DFT results

Task: estimate the r2SCAN meta-GGA result for titanium monosilicide (TiSi) (#225).
Answer: magnetic moment per atom 0.00 μB per atom

Task: estimate the a hydrogen-like model (on r2SCAN's band mass) result for a phosphorus substitutional (P_Si) in open-framework elemental silicon (Si24) (#63) (remark: a hydrogen-like estimate).
Answer: donor transition level below the conduction band minimum 0.03 eV and deepest defect level measured from the nearest band edge 0.03 eV

Q: What does RPBE give for the ZrCu₂P₂ (101̄1) surface (#164)?
A: The adsorption energy of atomic hydrogen at the GGA-RPBE level is 0.75 eV, the adsorption energy of atomic chlorine at the GGA-RPBE level is -0.92 eV and the RPBE adsorption energy difference E_ads(H) − E_ads(Cl) is 1.66 eV.

Q: What does r2SCAN meta-GGA give for the TbMgNi (111) surface (#63) (without spin polarization)?
A: The specific surface energy is 1.08 J m⁻².

Task: estimate the the study of doping limits (r2SCAN, against HSE06's band edges) result for In₄AsP₃ (#38).
Answer: depth of the n-type pinning level below the bottom of the conduction band -0.98 eV, p-type doping limit relative to the valence band maximum -0.47 eV and minimum of the electron and hole doping limits -0.98 eV

Q: What does r2SCAN+rVV10 give for the LiZnI₃ (010) surface (#36)?
A: The specific surface energy is 0.10 J m⁻².

Task: estimate the r2SCAN meta-GGA result for Li₂Mo₃S₄ (#1).
Answer: E_form -1.08 eV per atom

Task: estimate the RPBE result for the Ni₂Pb (0001) surface (#194).
Answer: adsorption energy of atomic hydrogen at the GGA-RPBE level -0.08 eV, adsorption energy of atomic sulfur at the GGA-RPBE level -0.793 eV and RPBE adsorption energy difference E_ads(H) − E_ads(S) 0.71 eV

Q: What does HSE06 hybrid DFT give for KU2O6 (Fm-3m)?
A: The theoretical direct band gap is 3.04 eV.

Task: estimate the r2SCAN meta-GGA result for M-yttrium orthotantalate (#15).
Answer: magnetic moment per atom 0.00 μB per atom

Q: What does r2SCAN meta-GGA give for RbSnTe₂ (#140)?
A: The volume is 37.6 Å^3/atom.

Q: What does r2SCAN meta-GGA give for the Lu₁₂Y₁₁NbO₂₆(O₂)₁₁ (101̄) surface (#1) (remark: may be polar)?
A: The specific surface energy is 1.29 J m⁻².

Q: What does r2SCAN+U give for Ba₂CoTeO₆ (#12)?
A: The crystal density is 6.63 g/cm³ and the formation energy with respect to competing phases is -52 meV atom⁻¹.

Task: estimate the r2SCAN meta-GGA result for Fe₃GaGe₂ (#191).
Answer: degree of elongation of the equilibrium particle shape 1.03, flatness of the crystal's equilibrium form 1, percentage area of the main crystallographic form in the equilibrium habit 37 %, surface energy weighted by Wulff facet area fractions 1.602 J m⁻², formation energy of a 5 nm nanoparticle 0.099 eV per atom and Wadell sphericity of the Wulff polyhedron 0.96

Q: What does DFT (PBEsol) give for the Ti₅N₂ (311̄) surface (#15)?
A: The work function φ is 3.14 eV.

Task: estimate the r2SCAN meta-GGA result for BiAuO2 (C2/c).
Answer: crystal density 9.51 g/cm³, formation energy with respect to competing phases 97 meV atom⁻¹ and atomisation energy per atom 3.62 eV per atom

Task: estimate the r2SCAN+rVV10 result for calcium zirconium borate (CaZr(BO₃)₂) (#148).
Answer: crystal density 3.68 g/cm³, formation energy with respect to competing phases 15 meV atom⁻¹ and atomisation energy per atom 7.00 eV per atom

Q: What does r2SCAN meta-GGA give for Ca₂BeN₂ (#14)?
A: The E_form is -1.04 eV per atom.

Q: What does r2SCAN+rVV10 give for the AgInSnS₄ (103) surface (#74) (remark: perhaps lowered by a distortion)?
A: The specific surface energy is 0.59 J m⁻².

Q: What does r2SCAN meta-GGA give for Ag₂CdGeTe₂Se₂ (#5)?
A: The shear modulus of elasticity is 14 GPa and the E is 38 GPa.

Task: estimate the r2SCAN+rVV10 result for the (211) surface of sodium sulfocyanate (NaSCN) (#62).
Answer: specific surface energy 0.28 J m⁻²

Task: estimate the r2SCAN meta-GGA result for LiCa₇Sn₄Se₁₆ (#12).
Answer: shear modulus of elasticity 18 GPa and E 47 GPa

Task: estimate the r2SCAN+rVV10 result for the Na₄CoO₃ (101̄) surface (#9) (remark: may be polar).
Answer: specific surface energy 0.65 J m⁻²

Task: estimate the r2SCAN+rVV10 result for the LaNbGe₃ (101̄0) surface (#194).
Answer: specific surface energy 1.26 J m⁻²